Simulation summary

Q: What does HSE06 on r²SCAN geometries give for an O atom (bonded to 2 In and 1 Ga; 3.77 Å from the defect) at an O vacancy (charge +2; the missing O was bonded to 1 Ga and 2 Zn; nearest metals Zn at 1.9 Å, Zn at 2.0 Å, Ga at 2.2 Å, Zn at 3.3 Å and Ga at 3.5 Å) in amorphous InGaZnO4 of low density (5.24 g/cm³) (remark: such values missed their lab check; a learned potential made the glass; the sign means little, as η is near 1)?
A: The ¹⁷O quadrupolar coupling constant C_Q is -3.81 MHz.